[HSE03] K2HfTaO6 in Fm-3m: DOS within ~0.4 eV of EF = 0.426 states/eV per atom
[r2SCAN meta-GGA] Co5Pd2 in C2/m, (001) facet, 15.1 Å slab: magnetic moment per atom = 1.45 μB per atom
[r2SCAN+rVV10] NiPd3Cu2Sn2 in Pmmm: enthalpy of formation = -0.27 eV/atom
[DFT (PBEsol)] Sc2NiAl4Ge2 in I4/mmm (remark: without LO-TO splitting): highest phonon wavenumber at q = 0 (without LO–TO splitting) = 389 cm-1